- TiCu$_{2}$RaS$_{4}$ [#152]: r2SCAN+rVV10 calculated band-gap energy 1.31 eV
- HfCa$_{2}$O$_{4}$ [#55]: DFT (r2SCAN) calculated band-gap energy 4.37 eV
- Th2Pt2PbSn [P-4m2]: hybrid DFT (HSE06) calculated band-gap energy 0.96 eV
- AlMgLiP$_{2}$ [#33]: hybrid DFT (HSE06) calculated band-gap energy 2.53 eV
- In$_{2}$Sc$_{3}$Cu$_{5}$O$_{10}$ [#12]: hybrid DFT (HSE06) calculated band-gap energy 2.99 eV
- Sc$_{5}$Sb$_{4}$Te [#71]: r2SCAN+rVV10 calculated band-gap energy 0.00 eV
- Cu$_{31}$YO$_{48}$ [#146]: r2SCAN+U calculated band-gap energy 0.55 eV
- Sn$_{2}$Ir$_{2}$LiGe$_{2}$ [#64]: DFT (r2SCAN) calculated band-gap energy 0.00 eV
- CdIn2SiP4 [I-4]: an optimally tuned hybrid with spin-orbit coupling calculated band-gap energy 1.70 eV
- Bi$_{3}$Ba$_{3}$O$_{8}$ [#2]: r2SCAN+U calculated band-gap energy 0.33 eV
- BaYHf2N4 [R-3m]: DFT (r2SCAN) calculated band-gap energy 0.00 eV
- ordered Sn$_{0.025}$Ge$_{0.625}$Si$_{0.35}$ [#81]: HSE06 with spin-orbit coupling calculated band-gap energy 0.97 eV